the reaction Si2H6* → 2 SiH3* on Ru/Si-terminated CsCl-type RuSi(110) / harmonic transition-state theory on optB88-vdW//rev-vdW-DF2 (remark: the same calculation in rev-vdW-DF2 missed its lab check on barriers; an adsorbate has partly split; it probably has a faster way to split) / log10 of the forward rate constant in s⁻¹ (200 °C): 4.7 / log10 of the forward rate constant in s⁻¹ (300 °C): 6.3 / log10 of the forward rate constant in s⁻¹ (400 °C): 7.4
SiI* dissociation to I* + Si* over Si-terminated CoSi2(111) / harmonic transition-state theory on rev-vdW-DF2 (remark: this method missed its lab check on barriers) / log10 of the forward rate constant in s⁻¹ (200 °C): 8.4 / log10 of the forward rate constant in s⁻¹ (300 °C): 9.2 / log10 of the forward rate constant in s⁻¹ (400 °C): 9.8 / log10 of the backward rate constant in s⁻¹ (300 °C, per site at unit coverages): 7.5
the reaction Ir(EtCp)(cod)* → Ir(cyclo[CCH2CH2CHCHCH2CH2CH])(EtCp)* + H* on Ir(111) precovered with 7.4 O per nm², 1.61 nm² cell, cod: 1,5-cyclooctadiene / harmonic transition-state theory on rev-vdW-DF2 (remark: this method missed its lab check on clean surfaces' barriers; includes a transfer of charge that depends on the cell, and is probably overstated; may be too fast, as any rise to the separated fragments isn't counted) / log10 of the forward rate constant in s⁻¹ (200 °C): 2.2 / log10 of the forward rate constant in s⁻¹ (300 °C): 4.1 / log10 of the forward rate constant in s⁻¹ (400 °C): 5.4
the reaction cyclo[CH(CH2CH3)CH2CH2CH2CH2CH2]* → cyclo[C(CH2CH3)CH2CH2CH2CH2CH2]* + H* on Mo(110) / harmonic transition-state theory on r2SCAN+rVV10//rev-vdW-DF2 (remark: the same calculation in rev-vdW-DF2 missed its lab check on barriers) / log10 of the forward rate constant in s⁻¹ (200 °C): 3.3 / log10 of the forward rate constant in s⁻¹ (300 °C): 4.8 / log10 of the forward rate constant in s⁻¹ (400 °C): 5.9 / log10 of the backward rate constant in s⁻¹ (300 °C, per site at unit coverages): 2.8 / log10 of the reaction probability per collision from the gas (300 °C): -3.1
reaction Ta((CH3)3CN)N* → TaN* + (CH3)3CN* on N-terminated ε-TaN(10-11) / harmonic transition-state theory on RPBE//rev-vdW-DF2 (remark: no saddle, and the path may rise further) / log10 of the forward rate constant in s⁻¹ (200 °C): -4.2 / log10 of the forward rate constant in s⁻¹ (300 °C): -1.4 / log10 of the forward rate constant in s⁻¹ (400 °C): 0.6 / log10 of the backward rate constant in s⁻¹ (300 °C, per site at unit coverages): -1.8
Rh(PF3)4* → Rh(PF3)3* + PF3* on Al/Rh-terminated RhAl(110) / harmonic transition-state theory on RPBE//rev-vdW-DF2 (remark: the saddle has no imaginary mode on a rigid slab) / log10 of the forward rate constant in s⁻¹ (200 °C): 12.7 / log10 of the forward rate constant in s⁻¹ (300 °C): 12.5 / log10 of the forward rate constant in s⁻¹ (400 °C): 12.4 / log10 of the backward rate constant in s⁻¹ (300 °C, per site at unit coverages): -7.8
conversion of adsorbed Al(C2H5)3Cl and adsorbed ScCl2 into adsorbed Al(C2H5)2Cl and adsorbed Sc(C2H5)Cl2 on Al/Sc-terminated Al3Sc(111) / harmonic transition-state theory on optB88-vdW//rev-vdW-DF2 (remark: the same calculation in rev-vdW-DF2 missed its lab check on barriers; the saddle is only one stage's, and another may be higher; DFT didn't follow the whole path) / log10 of the forward rate constant in s⁻¹ (200 °C, per site at unit coverages): 10.5 / log10 of the forward rate constant in s⁻¹ (300 °C, per site at unit coverages): 10.8 / log10 of the forward rate constant in s⁻¹ (400 °C, per site at unit coverages): 11.1 / log10 of the backward rate constant in s⁻¹ (300 °C, per site at unit coverages): 4.1
surface reaction CH3C(N)NC(CH2)CH2* → CH2C(CH2)NC(CH2)N* + H* on the Ni-terminated δ-Ni2Si(100) surface (axes b < a < c) / harmonic transition-state theory on r2SCAN+rVV10//rev-vdW-DF2 (remark: the same calculation in rev-vdW-DF2 missed its lab check on barriers) / log10 of the forward rate constant in s⁻¹ (200 °C): 1.5 / log10 of the forward rate constant in s⁻¹ (300 °C): 3.3 / log10 of the forward rate constant in s⁻¹ (400 °C): 4.7 / log10 of the backward rate constant in s⁻¹ (300 °C, per site at unit coverages): 10.3